Calculated properties

trigonal CdF6Sn in P312 (fixed MgSnF6 cell) was studied in GW (G0W0 from PBEsol), where its calculated smallest direct gap equals 7.604 eV.

Within evGW0@r2SCAN, rhombohedral As2CaGa2O7 in R32 is found to have a calculated smallest direct gap of 6.697 eV.